DFT results

We ran r2SCAN on cubic RuCuZn2 (Fm-3m, #225) and found that its mean atomic volume is 12.9 Å^3/atom.